- aqueous species TaO(C7H4O3)(OH)2(H2O)⁻, distorted octahedral, singlet, ligand bound by 1 carboxyl O and 1 phenolic O; ligand, in any protonation state: salicylate: B3LYP-D4/C-PCM with no outer waters bond length from Ta to the ligand's phenolic O 2.034 Å, bond length from Ta to the ligand's carboxyl O 2.083 Å, bond length from Ta to oxo 1.776 Å, shortest bond length from Ta to hydroxide 1.973 Å, longest bond length from Ta to hydroxide 1.980 Å, bond length from Ta to water 2.467 Å